Calculated properties

rhombohedral ordered Cs0.5Rb0.5BrCl2 (R-3m) by DFT (LDA) -> formation energy -1.7 eV per atom
monoclinic TiWAl6 (C2/m) by rev-vdW-DF2 (remark: doubtful: it includes the strain energy of another functional's geometry) -> formation energy -0.3 eV per atom
CuAu-ordered InGaP2 (P-4m2) by DFT-PBEsol -> formation energy -0.3 eV per atom
rhombohedral La4In3 (R-3) by SOGGA (remark: doubtful: it includes the strain energy of another functional's geometry) -> formation energy -0.4 eV per atom
NbNO5 (P4/nmm) by DFT-r2SCAN -> formation energy -1.2 eV per atom
La4AgAuGe4 (Cm) by DFT-PBEsol -> formation energy -0.8 eV per atom
rhombohedral KZrS2 (R-3m) by DFT-r2SCAN -> formation energy -1.8 eV per atom
orthorhombic Ga6AlN3As4 (Imm2) by optPBE-vdW (remark: doubtful: it includes the strain energy of another functional's geometry) -> formation energy -0.2 eV per atom
orthorhombic VNb6Au (Amm2) by PET-MAD-S 1.6 (machine-learned potential) -> formation energy 0.0 eV per atom
trigonal Sr6SbP5 (P31m) by r2SCAN+D3(BJ) (remark: doubtful: it includes the strain energy of another functional's geometry) -> formation energy -1.2 eV per atom
cubic V3Zn (Pm-3m), magnetic ordering: ferromagnetic by DFT-PBEsol -> formation energy 0.1 eV per atom
tetragonal K3AsS4 (I-42m) by DFT-PBEsol -> formation energy -0.8 eV per atom
μ-Fe7Mo6 by DFT-HSE06 (remark: doubtful) -> formation energy 0.2 eV per atom
orthorhombic Pt2NiAl3 (Ibam) by DFT-r2SCAN -> formation energy -0.7 eV per atom
rhombohedral ScBiS3 (R3c) by vdW-DF2 (remark: doubtful: it includes the strain energy of another functional's geometry) -> formation energy -1.3 eV per atom
tetragonal WC (P4/nmm) by DFT-PBEsol -> formation energy 0.2 eV per atom [experiment: WC (simple hexagonal metal sublattice, P-6m2): formation enthalpy = -41 kJ/mol (298 K)]